Computed values

S substituting for Ni at the coincidence interface of Pnma NiSi(010) with Ta-terminated WC-type TaN(0001), one solute atom per 1.42 nm², matched at 5:19 surface cells, rotated by 7.4°, TaN strained by 3.5% and -3% by r2SCAN (remark: this method missed its lab check; an idealized interface, with no sites tried inside the TaN; the host has moments that may be an artifact; the conductor would break within itself first) => change in ideal work of separation per segregant atom, Rice-Wang thermodynamic model, segregant on the NiSi fracture surface (negative if embrittling) -2.47 eV, ΔW$_{sep}$ (solute on the NiSi fracture surface) -0.28 J/m²
Cl substituting for Co at the coincidence interface of Si-terminated CoSi2(111) with N-terminated wurtzite AlN(000-1), A = 1.10 nm² per solute, coincidence lattice of 9:13 surface meshes, azimuthal rotation 13.9°, AlN strained by 0.7% and 0.7% by RPBE (remark: the same calculation in r2SCAN missed its lab check; an idealized interface, with no sites tried inside the AlN; the conductor would break within itself first) => change in ideal work of separation per segregant atom, Rice-Wang thermodynamic model, segregant on the CoSi$_2$ fracture surface (negative if embrittling) -2.14 eV
Cl in place of an interfacial Sc atom in the Al$_3$Sc(111)/Ti(0001) coincidence cell, 1 solute per 0.87 nm², 1:4 surface unit cell match, twist angle 0°, Ti strain -1.6% and -1.6% by RPBE (remark: the same calculation in r2SCAN missed its lab check; an idealized interface, with no sites tried inside the Ti; the conductor would break within itself first) => change in ideal work of separation per segregant atom, Rice-Wang thermodynamic model, segregant on the Al$_3$Sc fracture surface (negative if embrittling) -0.52 eV
As on the Si site at the coincidence interface between tetragonal WSi$_2$(110) and Ti-terminated TiN(111), A = 0.71 nm² per solute, coincidence lattice of 4:9 surface meshes, azimuthal rotation 0.2°, TiN strained by 1.2% and 0.4% by PBEsol (remark: the same calculation in r2SCAN missed its lab check; an idealized interface, with no sites tried inside the TiN; the conductor would break within itself first) => change in ideal work of separation per segregant atom, Rice-Wang thermodynamic model, segregant on the WSi$_2$ fracture surface (negative if embrittling) -0.34 eV
B substituting for Si at the (112)[1$\bar{1}$0] Σ3 symmetric tilt grain boundary in fluorite-type CoSi$_2$, areal solute density 1/1.04 nm⁻² by PBEsol (remark: not checked against measurements; the fracture surfaces are metastable) => effect of solute on work of separation, per solute atom, Rice-Wang (positive = cohesion-enhancing, negative = embrittling), without solute rearrangement to other surface sites -0.05 eV
ruthenium solute at the Σ11[1$\bar{1}$0](332) symmetrical tilt grain boundary in face-centered cubic copper, areal solute density 1/1.20 nm⁻² by RPBE (remark: only its sign in r2SCAN was checked against measurements) => solute-induced change in the work of separation per solute atom in the Rice-Wang model, lowest-energy site on either fracture surface (negative = embrittling) 0.05 eV
Nb at the Mo(110)/Ru(0001) coincidence interface, 1 solute per 1.05 nm², 15:16 surface unit cell match, twist angle 24.7°, Ru strain 3% and 0.9% by PBEsol (remark: the same calculation in r2SCAN missed its lab check; an idealized interface, with no sites tried inside the Ru) => Rice-Wang embrittlement energy per solute atom, signed negative for embrittlers and positive for cohesion enhancers, solute ending up on the Ru fracture surface 0.64 eV
P substitution for W at the (114)[1$\bar{1}$0] symmetric tilt GB in C11b-type WSi$_2$, areal solute density 1/0.82 nm⁻² by PBEsol (remark: not checked against measurements) => solute-induced change in the work of separation per solute atom in the Rice-Wang model, lowest-energy site on either fracture surface (negative = embrittling) -2.41 eV
Cl segregated to the coincidence interface between Mo(110) and body-centered cubic Ta(110), 1 solute per 0.63 nm², 9:8 surface unit cell match, twist angle 19.5°, Ta strain 1.1% and 1.1% by RPBE (remark: the same calculation in r2SCAN missed its lab check; an idealized interface, with no sites tried inside the Ta; an atom of the conductor has entered the other material) => Rice-Wang embrittlement energy per solute atom, signed negative for embrittlers and positive for cohesion enhancers, solute ending up on the Mo fracture surface -5.28 eV
sigma-9 (114)[1$\bar{1}$0] symmetric tilt grain boundary in bcc Mo containing Fe, areal solute density 1/0.84 nm⁻² by r2SCAN (remark: only its sign was checked against measurements) => solute-induced change in the work of separation per solute atom in the Rice-Wang model, lowest-energy site on either fracture surface (negative = embrittling) -0.06 eV, change in ideal work of separation per area, solute in its most stable free-surface site on either side -0.01 J/m²
As substituting for Si at the coincidence interface of Si-terminated CoSi2(111) with Ti(0001), one solute atom per 0.86 nm², matched at 7:12 surface cells, rotated by 10.9°, Ti strained by -2.2% and -2.2% by RPBE (remark: the same calculation in r2SCAN missed its lab check; an idealized interface, with no sites tried inside the Ti; the partner has distorted; the fracture surfaces are metastable; the interface was relaxed in a higher electronic state; the conductor would break within itself first) => change in ideal work of separation per segregant atom, Rice-Wang thermodynamic model, segregant on the CoSi$_2$ fracture surface (negative if embrittling) -0.79 eV
Si at the Mo/TiN coincidence phase boundary, (110) plane of Mo against the N-terminated (111) plane of TiN, A = 0.98 nm² per solute, coincidence lattice of 14:13 surface meshes, azimuthal rotation 0.8°, TiN strained by 0.2% and -2.7% by RPBE (remark: the same calculation in r2SCAN missed its lab check; an idealized interface, with no sites tried inside the TiN; the fracture surfaces are metastable) => change in ideal work of separation per segregant atom, Rice-Wang thermodynamic model, segregant on the TiN fracture surface (negative if embrittling) -1.24 eV
Co at the (21$\bar{3}$1) twin boundary in hcp Ru, areal solute density 1/0.93 nm⁻² by PBEsol (remark: only its sign in r2SCAN was checked against measurements) => effect of solute on work of separation, per solute atom, Rice-Wang (positive = cohesion-enhancing, negative = embrittling), without solute rearrangement to other surface sites 0.35 eV
Cl in place of an interfacial Ru atom in the RuAl(110)/Ti(0001) coincidence cell, 1 solute per 1.26 nm², 10:18 surface unit cell match, twist angle 5.3°, Ti strain -2.2% and -4.2% by PBEsol (remark: the same calculation in r2SCAN missed its lab check; an idealized interface, with no sites tried inside the Ti; a lower structure may exist; a lower, rearranged form isn't counted; the conductor would break within itself first) => Rice-Wang embrittlement energy per solute atom, signed negative for embrittlers and positive for cohesion enhancers, solute ending up on the Ti fracture surface -4.06 eV
Al incorporated on the Si sublattice at the CoSi$_2$/3C-SiC coincidence interface (both crystals (111)-oriented and Si-terminated), A = 1.10 nm² per solute, coincidence lattice of 9:13 surface meshes, azimuthal rotation 13.9°, SiC strained by 1.5% and 1.5% by RPBE (remark: the same calculation in r2SCAN missed its lab check; an idealized interface, with no sites tried inside the SiC) => change in ideal work of separation per segregant atom, Rice-Wang thermodynamic model, segregant on the CoSi$_2$ fracture surface (negative if embrittling) 0.25 eV
N at the Σ7 (321)[-111] symmetric tilt grain boundary in fcc Rh, one solute atom per 0.81 nm² by r2SCAN (remark: only its sign was checked against measurements; the host has moments that may be an artifact) => solute-induced change in the work of separation per solute atom in the Rice-Wang model, lowest-energy site on either fracture surface (negative = embrittling) -1.44 eV, change in ideal work of separation per area, solute in its most stable free-surface site on either side -0.28 J/m²